| compound | system | functional | remark | lower bound of the base-10 logarithm of the relative uptake rate on hydrogen-terminated SiGe versus SiO2 at 400 °C | lower bound of the base-10 logarithm of the relative uptake rate on hydrogen-terminated SiGe versus SiO2 at 500 °C | lower bound of the base-10 logarithm of the relative uptake rate on hydrogen-terminated SiGe versus SiO2 at 600 °C | upper limit at 400 °C of the common logarithm of the rate of uptake on SiGe with H termination normalised to that on SiO2 | upper limit at 500 °C of the common logarithm of the rate of uptake on SiGe with H termination normalised to that on SiO2 | upper limit at 600 °C of the common logarithm of the rate of uptake on SiGe with H termination normalised to that on SiO2 |
|---|---|---|---|---|---|---|---|---|---|
| Si0.5Ge0.5(100)-(2×1), with one H on each dimer atom versus amorphous SiO2 with 4.1 OH per nm² | initial uptake of SiHCl3 with no inhibitor, P_prec = 10 Pa | transition-state theory on rev-vdW-DF2//r²SCAN+rVV10 (no better than guessing on published processes) | this method missed its lab check on sticking probabilities; first steps on ideal surfaces, not a film's selectivity; one patch of a glass that a learned potential made; the limits are for a further step that takes 1 s or no time; the slab has a lower form; this approach missed its lab check on selectivity; uptake on H-terminated SiGe may be too high | -5.8 | -4.7 | -3.9 | -3.4 | -2.7 | -2.1 |